Computed values

Cd2SeTe (R3m) (+2% uniaxial strain along [0001]) was studied in DFT-PBEsol, where its V/N equals 31.5 A^3/atom.
B3 N2 Sb1 (R32) was studied in SCAN0, where its calculated direct gap E$_{g}$,dir equals 2.550 eV.
Within DFT-r2SCAN, NbMoSe3Te (P3m1) (-2% biaxial strain in the (0001) plane) is found to have an electronic DOS in a window of about ±0.2 eV centered on the Fermi energy of 0.524 states/eV per atom.
Within DFT-r2SCAN, F1 H1 La2 S1 Se1 (P3m1) (superlattice with a 1 + 1 repeat) is found to have an electron effective mass m* of 0.46 mₑ.
Ag4 Ca1 P2 (R$\bar{3}$m) was studied in rMS-RPBEl (remark: doubtful: it includes the strain energy of another functional's geometry), where its enthalpy of formation equals -0.24 eV atom⁻¹.
Ag1 Al2 C2 Cl8 Cu1 O2 (P1) (uniaxially strained by -1.5% along [010]) was studied in rVV10, where its energy relative to the unstrained structure equals 0.510 meV/atom and its uniaxial stress (tension positive) equals -0.470 GPa.
Within MACE-MPA-0 (machine-learned potential), O2 Ru2 S4 Sr1 (C2) ((001) in-plane biaxial strain of -2%) (remark: doubtful: it relaxed to a cell whose proportions differ from the given one's by over 8%) is found to have an energy relative to the unstrained structure of 0.866 meV/atom and a mean in-plane stress σ$_{∥}$ (positive = tensile) of -0.209 GPa.
Ba1 Cl4 Fr2 (I4/mmm) was studied in DFT-HSE06, where its mass density equals 3.758 g/cm3, its average nearest-neighbor distance equals 3.116 Å, its lattice parameter a equals 5.979 Å, its length of lattice vector c equals 17.93 Å and its mean Ba-site bond distance (CN = 6) equals 2.996 Å.
Within HSE12s, Co4 Hf1 Nb1 Si4 (Cmmm) is found to have a calculated E$_{gap}$ of 0.00 eV.
Within DFT-PBEsol, Ag2MgGeTe4 (I-4) is found to have a bulk modulus B$_{0}$ of 45 GPa.
Within DFT-PBEsol, Cs2TiF4Cl2 (C2/m) (-0.8% biaxial strain in the (001) plane) is found to have a lowest zone-centre optic mode frequency (negative when imaginary) of 47.27 cm⁻¹, a direction-averaged optical dielectric constant of 2.408 and a static refractive index n(0) averaged over directions of 1.552.
TiNbCN (R-3m) was studied in DFT-PBEsol, where its enthalpy of formation equals -1.19 eV atom⁻¹.
Al1 B1 Nb1 Ti2 (P4/mmm) was studied in PET-MAD-S 1.6 (machine-learned potential), where its C$_{44}$ equals 60.43 GPa, its Poisson's ratio (Hill) equals 0.260, its polycrystalline longitudinal elastic wave velocity v$_{l}$ equals 7.335 km/s, its speed of sound (shear waves, polycrystal) equals 4.175 km/s and its Θ$_{D}$ (elastic) equals 552.4 K.
Within DFT-PBEsol, Mn1 Pb2 (I4/mcm) is found to have a net magnetic moment μ of 0.00 Bohr magnetons per atom.
Experiment gives unstrained Mn2As (Cu2Sb (C38) type, P4/nmm) an ordered moment of 3.5 μB (for Mn, 298 K, B site, neutron diffraction). dimanganese arsenide (Mn$_{2}$As) (P4/nmm) (uniaxially strained by +2% along [100]) was studied in mTASK, where its electronic DOS in a window of about ±0.2 eV centered on the Fermi energy equals 0.522 states/eV per atom, its spin polarization near the Fermi level equals -44.70 % and its maximum local spin moment equals 4.320 μ_B.
Within PET-OMAD-S+D3(BJ) (machine-learned potential), K4HgSb2 (R-3m) is found to have a V/N of 40.0 A^3/atom.
Within DFT-PBEsol, Cs1 F3 Ta1 (Pm$\bar{3}$m) (constrained to the CsVF$_{3}$ lattice) (remark: doubtful: the cells may be in different spin or electronic states, so their differences needn't come from the stated change) is found to have a highest zone-center phonon frequency of the computed cell of 496.1 cm⁻¹.
Within HISS, N2 Se1 Zr2 (P6$_{3}$/mmc) ((0001) in-plane biaxial strain of -1%) is found to have a calculated direct gap E$_{g}$,dir of 3.052 eV, an energy relative to the unstrained structure of 3.492 meV/atom and a mean in-plane stress σ$_{∥}$ (positive = tensile) of -3.789 GPa.
Ag1 Al6 Cu1 (P4/mmm) was studied in OFR2, where its electronic DOS in a window of about ±0.2 eV centered on the Fermi energy equals 0.358 states/eV per atom.
Mg1 O2 Sr1 (P4/nmm) was studied in DFT-PBEsol, where its enthalpy of formation equals -2.68 eV atom⁻¹.
Within rVV10, Pt2 S2 Se4 Ti1 (P3m1) is found to have a V/N of 21.4 A^3/atom.
C1 N2 Nb2 Ta1 (Cm) was studied in DFT-r2SCAN, where its V/N equals 11.0 A^3/atom.
RbAgTe (P-6m2) was studied in PET-MAD-S 1.6 (machine-learned potential) (remark: without LO-TO splitting), where its highest optical phonon frequency at Γ equals 134 cm⁻¹.
Within PBEsol+SOC, ordered Ge$_{0.25}$Si$_{0.75}$ (P$\bar{4}$m2) ([100], [001] shear strain component = +3%) (remark: doubtful: the gap is so narrow that the bands may be crossed or inverted) is found to have a calculated E$_{gap}$ of 0.09 eV.